Calculated properties

formula, system, theory, remark, Gibbs free energy of reaction at 25 °C with each gas at 1 bar [eV], Gibbs free energy of reaction at 400 °C with each gas at 1 bar [eV], Gibbs free energy of reaction at 900 °C with each gas at 1 bar [eV]
a-SrTiO₃, "reaction Ti-O + NH3 → Ti-NH2 + H-O of one molecule with one Ti-O bond, at one 1.92 Å bond picked as typical, with the attacked Ti bonded to 5 O, and the leaving O to 3 Ti and 2 Sr at angles of 84°, 92°, 102° and 114° to the bond", r2SCAN+rVV10, this method missed its lab check on reaction energies; a learned potential made the glass; other bonds change too; the search is unsure in glasses with a metal; the attacked bond doesn't fully break, 1.68, 2.33, 3.16
amorphous ZrSiO4, "reaction Si-O + H2 → Si-H + H-O of one molecule with one Si-O bond, at one 1.59 Å bond picked for a low transition state, with the attacked Si bonded to 4 O, and the leaving O to 1 Si and 1 Zr at an angle of 126° to the bond", r2SCAN+rVV10, this method missed its lab check on reaction energies; a learned potential made the glass; other bonds change too; the search is unsure in glasses with a metal; the attacked bond doesn't fully break, 1.65, 2.16, 2.84
a-WO₃, "reaction W-O + H2S → W-SH + H-O of one molecule with one W-O bond, at one 1.7 Å bond picked for a low product, with the attacked W bonded to 4 O, and the leaving O to 1 W", r2SCAN+rVV10, "this method missed its lab check on reaction energies; a learned potential made the glass; its cells are open ones, with large voids; the search is unsure in glasses with a metal; the attacked bond doesn't fully break", -0.41, 0.21, 0.99
"hydrogenated amorphous silicon, with 10% H (modelled as H12Si108)", "reaction Si-Si + H2S → Si-SH + H-Si of one molecule with one Si-Si bond, at one 2.35 Å bond picked for a low transition state, with the attacked Si bonded to 4 Si, and the leaving Si to 4 Si at angles of 99°, 104° and 119° to the bond", r2SCAN+rVV10, this method missed its lab check on reaction energies; a learned potential made the glass; other bonds change too; some cells of the glass have a lower form, 0.26, 0.86, 1.60
fluorinated silicate glass (SiOF) containing 7 at.% F (Si₃₆F₈O₆₈ cell), "reaction Si-O + HBr → Si-Br + H-O of one molecule with one Si-O bond, one typical bond, r = 1.62 Å, θ(Si–O–Si) = 150°, nearest neighbors of attacked Si: 4 O, of leaving O: 2 Si", r2SCAN+rVV10, this method missed its lab check on reaction energies; the glass is a bond-switching model, 1.58, 2.15, 2.88
a-Y₂O₃, "reaction Y-O + HCl → Y-Cl + H-O of one molecule with one Y-O bond, low-product bond of 2.27 Å, the attacked Y in 7-fold O coordination, the leaving O in 4-fold Y coordination at 93°, 123° and 133° to the bond", r2SCAN+rVV10, this method missed its lab check on reaction energies; a learned potential made the glass; other bonds change too; the search is unsure in glasses with a metal; the molecule falls apart with no barrier; the attacked bond doesn't fully break; includes a lasting rearrangement of the glass; includes a settling of the glass itself, -1.67, -1.06, -0.27